A S dopant on a Cl site (SCl) (site 3 of 3) in Cs5RbCl6 (cesium rubidium chloride) in P-3m1, no. 164 (1 in 18) was studied in MACE-MPA-0 (machine-learned potential), where its substitutional energy equals 2.74 eV.
Within LAK, Ta5NbN6 (tantalum niobium nitride) in P-6, no. 174 is found to have a density of states within about 0.4 eV of the Fermi energy of 0.085 states/eV per atom.
intermetallic Fe2PtPd in Pmmm, no. 47 was studied in SevenNet-0 (machine-learned potential), where its lowest zone-center optical phonon frequency (negative if imaginary) equals 64.18 1/cm.
Al substituting for In (5-fold site) in In2S3 in P61 (1 in 12) was studied in PBEsol, where its unit-cell edge length a equals 6.872 Å, its cell length c equals 18.54 Å, its mean dopant-site bond length (CN = 5) equals 2.398 Å and its ΔV_atom/V_atom equals -1.512 %.
The (110) surface plane of CoAuSb4 (cobalt gold antimonide) in P2/m, no. 10 (9.5 Å film) was studied in PBE, where its density of states within about 0.2 eV of the Fermi energy equals 0.367 states/eV per atom.
Within SCAN, Al5Ga3As4Sb4 in Pm, no. 6 (remark: doubtful: it includes the strain energy of another functional's geometry) is found to have a formation enthalpy of -0.30 eV atom⁻¹.
As measured, Si (Fd-3m) has a vacancy formation energy of 3.6 eV (error 0.5 eV). A neutral Si vacancy in Si in P-3m1 (36-atom cell, from the pure elements) was studied in PET-OMat-S (machine-learned potential), where its E_form equals 3.65 eV.
In2SeS in P-3m1 was studied in PBE+D3(BJ), where its formation enthalpy equals -0.53 eV atom⁻¹.
Within PBE, the (11-20) surface plane of AlInN2 (aluminum indium nitride) in R-3m, no. 166 (9.2 Å film) is found to have a WF of 4.74 eV.
Within PBE, a neutral Si monovacancy (VSi) (next to 2 Ge and 2 Si) in SiGe in Pmc21, no. 26 (24-atom cell, Ge-rich) is found to have an E_form of 2.36 eV.
Within MACE-MPA-0 (machine-learned potential), Hf3As2S3 in P-62m, no. 189 (remark: without LO-TO splitting) is found to have a highest phonon wavenumber at q = 0 (without LO–TO splitting) of 335 1/cm.
Within PBEsol, an Al dopant on a Si site (AlSi) (site 1 of 2) in La2Pt3AuSi4 (lanthanum platinum gold silicide) in C2, no. 5 (1 in 12) is found to have a unit-cell edge length a of 6.100 Å, a b lattice parameter of 10.02 Å, a cell length c of 6.109 Å, a mean dopant-site bond length (CN = 4) of 2.498 Å and a ΔV_atom/V_atom of 0.513 %.